First-principles data

At the r²SCAN+rVV10 level, an isolated slab with 6 metal-atom layers built from bulk ferroelectric Pca21 HfO₂ in the (010) orientation (polar axis c, with 1 HF taken up on each face per 26 Å² cell) (remark: not checked against measurements; sensitive to the arrangement of H; the k-mesh can miss a band edge) shows an ionisation energy (mean of both faces) of 8.15 eV, an electron affinity (mean of both faces) of 3.31 eV and a calculated band gap (counting any surface states) of 4.83 eV.
According to r²SCAN+rVV10, an isolated slab with 6 metal-atom layers built from bulk ferroelectric Pca21 ZrO₂ in the (101) orientation (polar axis c, with 1 × (F⁻ added on the positive face and O replaced by F on the negative face) per 37 Å² cell) (remark: the same calculation in HSE06 missed its lab check; the k-mesh can miss a band edge) has an ionisation energy (from the bulk band edge, polarization's positive face) of 6.94 eV and an ionisation energy (from the bulk band edge, polarization's negative face) of 7.72 eV.
At the r²SCAN+rVV10 level, an isolated slab with 8 metal-atom layers built from bulk ferroelectric Pca21 Hf₀.₅Zr₀.₅O₂ in the (011) orientation (polar axis c, Hf and Zr in alternate planes, at +1.5% biaxial strain, bare, faces named by its polarization as cut) (remark: not checked against measurements; the film left that phase as it relaxed, and what it became depends on the search; the k-mesh can miss a band edge) shows an ionisation energy (polarization's positive face) of 6.26 eV, an ionisation energy (polarization's negative face) of 6.25 eV, an electron affinity (polarization's positive face) of 2.00 eV, an electron affinity (polarization's negative face) of 2.00 eV and a calculated band gap (counting any surface states) of 4.26 eV.